First-principles data

NbSeTe (space group P-6m2), neutral Se antisite on the Te site (SeTe), 24-atom cell by PBE+D3(BJ) (remark: doubtful) => density of states within about 0.4 eV of the Fermi energy 0.794 states/eV per atom
Pt2MoSi3 (space group Pmc21), Zn-on-Si substitution (ZnSi) (next to 1 Mo, 5 Pt and 2 Si), 1 in 12 by DFT (PBEsol) => density of states within about 0.4 eV of the Fermi energy 0.216 states/eV per atom
VScZr5Te2 (space group Amm2) by DFT-LDA => density of states within about 0.4 eV of the Fermi energy 0.786 states/eV per atom, Zr6VTe2–Sc6VTe2 mixing energy (P-62m endmembers as reference) 12.57 meV atom⁻¹
BiLi (space group P4/mmm) by WC => density of states within about 0.4 eV of the Fermi energy 0.317 states/eV per atom
TaWS2Se2 (space group P3m1), neutral W-on-Ta antisite, 24-atom cell by PBE+D3(BJ) => density of states within about 0.4 eV of the Fermi energy 0.292 states/eV per atom
alpha-LaC2, N-on-C substitution (NC), 1 in 16 by r2SCAN meta-GGA => density of states within about 0.4 eV of the Fermi energy 0.325 states/eV per atom
Al3Cu2 (space group R-3m) by PW91 => density of states within about 0.4 eV of the Fermi energy 0.325 states/eV per atom
RuCo (space group P4/mmm) by WC => density of states within about 0.4 eV of the Fermi energy 1.452 states/eV per atom, spin polarisation near the Fermi level 0.40 %, largest on-site spin moment 0.676 μ_B
Au2La (space group Imma), neutral Au vacancy (VAu), 24-atom cell by revPBE => density of states within about 0.4 eV of the Fermi energy 0.738 states/eV per atom
WC-type TaC (space group P-6m2), neutral Ta vacancy (VTa), 36-atom cell by DFT-LDA => density of states within about 0.4 eV of the Fermi energy 0.570 states/eV per atom
ZrTa2C3 (space group Pmmm) by r2SCAN meta-GGA => density of states within about 0.4 eV of the Fermi energy 0.277 states/eV per atom
Cu3Se2 (space group Cm), neutral O interstitial defect (O_i), 30-atom cell by r2SCAN meta-GGA => density of states within about 0.4 eV of the Fermi energy 0.528 states/eV per atom
ZrTiPTe2, neutral Te vacancy (VTe) (next to 3 Ti) in a sheet, 35-atom cell by DFT (PBEsol) => density of states within about 0.4 eV of the Fermi energy 0.482 states/eV per atom
Cu3O4 (space group Fd-3m) by DFT (PBEsol) => density of states within about 0.4 eV of the Fermi energy 0.899 states/eV per atom, spin polarisation near the Fermi level 18.20 %, largest on-site spin moment 0.475 μ_B
Ge15P (space group Fmm2), middle pair by GFN1-xTB (tight binding) => density of states within about 0.4 eV of the Fermi energy 0.081 states/eV per atom, E_int of the pair (< 0 for attraction) -0.380 eV
Ni3Co3FeMn (space group P4mm) by DFT (PBE) => density of states within about 0.4 eV of the Fermi energy 1.157 states/eV per atom, spin polarisation near the Fermi level -4.51 %, largest on-site spin moment 2.679 μ_B